LaHTe [P-6m2]; r²SCAN; linear pressure coefficient of E<sub>g</sub>: 4.7 meV/GPa; computed hydrostatic deformation potential of the gap (dE_g/dlnV): -0.30 eV; computed direct band gap deformation potential ∂E<sub>g</sub>,dir/∂ln V: -0.40 eV; bulk modulus B: 63.5 GPa
Na3In2(PO4)3 [C2/c]; r²SCAN; linear pressure coefficient of E<sub>g</sub>: 76.5 meV/GPa; computed hydrostatic deformation potential of the gap (dE_g/dlnV): -6.73 eV; bulk modulus B: 88.0 GPa
YZr<sub>5</sub>O<sub>12</sub> [#1]; r²SCAN; linear pressure coefficient of E<sub>g</sub>: -1.8 meV/GPa; computed hydrostatic deformation potential of the gap (dE_g/dlnV): 0.35 eV; computed direct band gap deformation potential ∂E<sub>g</sub>,dir/∂ln V: -0.50 eV; logarithmic derivative of the magnetic moment with respect to volume: 0.22; bulk modulus B: 193 GPa
BaMnS<sub>2</sub> [#129]; r2SCAN+rVV10; linear pressure coefficient of E<sub>g</sub>: -65.5 meV/GPa; computed hydrostatic deformation potential of the gap (dE_g/dlnV): 3.50 eV; computed direct band gap deformation potential ∂E<sub>g</sub>,dir/∂ln V: 3.50 eV; logarithmic derivative of the magnetic moment with respect to volume: 0.21; bulk modulus B: 53.3 GPa
gallium orthoarsenate [#82]; r²SCAN; linear pressure coefficient of E<sub>g</sub>: 34.9 meV/GPa; computed hydrostatic deformation potential of the gap (dE_g/dlnV): -0.85 eV; computed direct band gap deformation potential ∂E<sub>g</sub>,dir/∂ln V: -2.61 eV; bulk modulus B: 24.3 GPa
α-MnMoO4-type chromium orthovanadate [#12]; r2SCAN+U; linear pressure coefficient of E<sub>g</sub>: -15.7 meV/GPa; computed hydrostatic deformation potential of the gap (dE_g/dlnV): 2.53 eV; computed direct band gap deformation potential ∂E<sub>g</sub>,dir/∂ln V: 2.17 eV; logarithmic derivative of the magnetic moment with respect to volume: 0.22; bulk modulus B: 161 GPa; vs experiment: CrVO4 (CrVO4-type, Cmcm): bulk modulus = 63 GPa; CrVO4 (phase II): pressure slope of the gap = 1.9 meV/GPa (optical absorption)
C<sub>14</sub>H<sub>12</sub>N<sub>2</sub>O<sub>6</sub>Zn [#15]; r2SCAN+rVV10; linear pressure coefficient of E<sub>g</sub>: -16.7 meV/GPa; computed hydrostatic deformation potential of the gap (dE_g/dlnV): 0.47 eV; computed direct band gap deformation potential ∂E<sub>g</sub>,dir/∂ln V: 0.50 eV; bulk modulus B: 28.4 GPa
MnInAlS<sub>4</sub> [#82]; r²SCAN; linear pressure coefficient of E<sub>g</sub>: 3.2 meV/GPa; computed hydrostatic deformation potential of the gap (dE_g/dlnV): -0.12 eV; computed direct band gap deformation potential ∂E<sub>g</sub>,dir/∂ln V: -0.12 eV; logarithmic derivative of the magnetic moment with respect to volume: 0.03; bulk modulus B: 39.2 GPa